Computed values

When Ta(NH)F$_{3}$* → Ta(HF)NF$_{2}$* on the N-terminated ε-TaN(10$\bar{1}$1) surface is calculated with optB88-vdW//rev-vdW-DF2 (remark: this method puts whole depositions too far uphill), the reaction energy (each species adsorbed separately) is 1.69 eV.